Within DFT (r2SCAN), Ir incorporated on the In sublattice (IrIn) in tetragonal ordered In₀.₅Al₀.₅P (P4̄m2) (remark: this charge state isn't settled) is found to have a minimum Ir–P interatomic distance in charge state 0 of 2.31 angstrom, an off-center displacement of Ir (charge state 0) of 0.03 angstrom, a minimum Ir–P interatomic distance in charge state -1 of 2.31 angstrom, an off-center displacement of Ir (charge state -1) of 0.01 angstrom, a minimum Ir–P interatomic distance in charge state -2 of 2.33 angstrom and an off-center displacement of Ir (charge state -2) of 0.03 angstrom.